Computed values

gaseous SnH3(OH)⁺, doublet, cation of: trihydrido(hydroxo)tin | ωB97X-D3(BJ) | Sn-H distance (center to ligand) 1.679 Å | Sn-O distance 2.245 Å | smallest H-Sn-H angle 119 degrees | largest H-Sn-H angle 120 degrees | smallest H-Sn-O angle 91 degrees | largest H-Sn-O angle 99 degrees
gaseous SnH2(NH2)2, name: diamidodihydridotin | ωB97X-D3(BJ) | Sn-H distance (center to ligand) 1.698 Å | Sn-N distance (center to ligand) 2.026 Å | H-Sn-H angle 116 degrees | H-Sn-N angle 106 degrees | N-Sn-N angle 116 degrees
gaseous SnH2Cl2⁻, doublet, anion of: dichlorodihydridotin | ωB97X-D3(BJ) | Sn-H distance (center to ligand) 1.728 Å | Sn-Cl distance (center to ligand) 2.558 Å | Cl-Sn-Cl angle 162 degrees | Cl-Sn-H angle 95 degrees | H-Sn-H angle 107 degrees
gaseous SnH2(PMe3), name: dihydrido(trimethylphosphine)tin | ωB97X-D3(BJ) | Sn-H distance (center to ligand) 1.774 Å | Sn-P distance 2.580 Å | H-Sn-H angle 92 degrees | H-Sn-P angle 83 degrees
gaseous SnH3(iBu) | PBE0-D3(BJ) | Sn-H distance (centre to ligand) 1.712 Å | Sn-C distance (centre to ligand) 2.154 Å | intrinsic atomic orbital charge on the central Sn 0.67 e | Bader charge on the central Sn 1.42 e
gaseous SnH3(SMe)⁺, doublet, cation of: trihydrido(methanethiolato)tin | ωB97X-D3(BJ) | Sn-H distance (center to ligand) 1.678 Å | Sn-S distance 2.541 Å | smallest H-Sn-H angle 116 degrees | largest H-Sn-H angle 118 degrees | smallest H-Sn-S angle 99 degrees | largest H-Sn-S angle 101 degrees
gaseous SnH2(NMe2)2, name: bis(dimethylamido)dihydridotin | ωB97X-D3(BJ) | Sn-H distance (center to ligand) 1.712 Å | Sn-N distance (center to ligand) 2.010 Å | H-Sn-H angle 113 degrees | smallest H-Sn-N angle 105 degrees | largest H-Sn-N angle 116 degrees | N-Sn-N angle 102 degrees
gaseous SnH(NMe2)⁺, doublet, cation of: (dimethylamido)hydridotin | ωB97X-D3(BJ) | Sn-H distance (center to ligand) 1.753 Å | Sn-N distance 2.215 Å | H-Sn-N angle 86 degrees
gaseous SnH2(NMe2)2⁺, doublet, cation of: bis(dimethylamido)dihydridotin | ωB97X-D3(BJ) | Sn-H distance (center to ligand) 1.685 Å | shortest Sn-N distance (center to ligand) 1.952 Å | longest Sn-N distance (center to ligand) 2.205 Å | H-Sn-H angle 122 degrees | smallest H-Sn-N angle 98 degrees | largest H-Sn-N angle 115 degrees
gaseous SnHEt3⁻, doublet, anion of: triethylhydridotin | ωB97X-D3(BJ) (remark: the ion is at best metastable) | Sn-H distance (center to ligand) 1.889 Å | shortest Sn-C distance (center to ligand) 2.205 Å | longest Sn-C distance (center to ligand) 2.303 Å | smallest C-Sn-C angle 92 degrees | largest C-Sn-C angle 101 degrees | smallest C-Sn-H angle 93 degrees
gaseous SnH2I2, name: dihydridodiiodotin | ωB97X-D3(BJ) | Sn-H distance (center to ligand) 1.693 Å | Sn-I distance (center to ligand) 2.630 Å | H-Sn-H angle 114 degrees | H-Sn-I angle 109 degrees | I-Sn-I angle 108 degrees
the gas-phase ligand exchange SnCl4 + SiH2Cl2 → SnHCl3 + SiHCl3 | ωB97X-D3(BJ) | Sn-H distance (new bond in the first product) 1.69 Å | Sn-H Mayer bond order (new bond in the first product) 0.91 | Hirshfeld charge on the Sn in the first product 0.55 e | Si-Cl distance (new bond in the second product) 2.03 Å | Si-Cl Mayer bond order (new bond in the second product) 1.22 | Hirshfeld charge on the Si in the second product 0.35 e
gaseous SnH3(CF3), name: trihydrido(trifluoromethyl)tin | ωB97X-D3(BJ) | Sn-H distance (center to ligand) 1.694 Å | Sn-C distance 2.191 Å | C-Sn-H angle 107 degrees | H-Sn-H angle 112 degrees
gaseous SnH3(NCO)⁺, doublet, cation of: trihydrido(isocyanato)tin | ωB97X-D3(BJ) | Sn-H distance (center to ligand) 1.681 Å | Sn-N distance 2.227 Å | smallest H-Sn-H angle 118 degrees | largest H-Sn-H angle 119 degrees | smallest H-Sn-N angle 94 degrees | largest H-Sn-N angle 98 degrees
gaseous SnH2(tBu), name: (tert-butyl)dihydridotin | ωB97X-D3(BJ) | Sn-H distance (center to ligand) 1.727 Å | Sn-C distance (center to ligand) 2.178 Å | C-Sn-H angle 108 degrees | H-Sn-H angle 107 degrees
gaseous SnHCl⁺, doublet, rearranged, cation of: chlorohydridotin | ωB97X-D3(BJ) | Sn-H distance 3.247 Å | Sn-Cl distance 2.700 Å | Cl-Sn-H angle 23 degrees